Simulation summary

When the surface reaction AlH(CH3)2Cl* → AlH(CH3)Cl* + CH3* on θ-phase CuAl2(101) (Al/Cu termination) is calculated with r2SCAN+rVV10//rev-vdW-DF2 (remark: the same calculation in rev-vdW-DF2 missed its lab check; a bond is so stretched that an adsorbate may be little more than its pieces; the barrier may be far too high, as the path may not begin at the reactant's lowest pose), the Ea from the adsorbed reactant is 1.06 eV.
When the surface reaction CH3CH2I_ads → C2H5_ads + I_ads on Rh(111) with 9.9 × 10¹⁴ cm⁻² of preadsorbed CO (cell cross-section 1.01 nm^2) is calculated with optB88-vdW//rev-vdW-DF2 (remark: the same calculation in rev-vdW-DF2 missed its lab check on clean surfaces' barriers), the Ea from the adsorbed reactant is 0.93 eV, the reverse Ea relative to isolated adsorbed products is 1.03 eV and the ΔEa,app (covered − clean), with gas-phase reference states is 0.92 eV.